According to r²SCAN, a (1 0 0)-oriented NbW7 surface (P4/mmm) (remark: on the NbW3 side of (100), next to Nb and W) has a final-state energy for H2O dissociation onto adjacent sites (r2SCAN) of -2.39 eV.